Simulation summary

r²SCAN+U predicts that MnAl2AsO8 [Cmmm] has a width of hyperbolic range of 0.00 eV and a mean interband ε2 from 800 to 2500 nm of 2.5.
DFT-r2SCAN predicts that MnCr2Se4 [Fd-3m] has a magnetisation of 0.85 T.